When an In atom (neighbours O at 2.08, 2.09, 2.11, 2.17 and 2.28 Å; H at 2.02 Å; nearest metal Ga at 2.99 Å; 2.02 Å from the defect) at an O vacancy holding two H (charge +1; as two H on metals; the missing O was bonded to 3 In and 1 Zn; nearest metals Zn at 1.7 Å, In at 2.3 Å, In at 2.3 Å, In at 2.5 Å and Zn at 3.0 Å) in InGaZnO4 (amorphous) is calculated with LAK on r2SCAN geometries (remark: a learned potential made the glass; the structure isn't a minimum in HSE06; the isotropic part lacks core polarization; this form is never the stable one in HSE06), the isotropic ¹¹⁵In hyperfine coupling is -108 MHz, the principal ¹¹⁵In hyperfine value (smallest in size) is -83.0 MHz, the principal ¹¹⁵In hyperfine value (middle in size) is -118 MHz and the principal ¹¹⁵In hyperfine value (largest in size) is -122 MHz.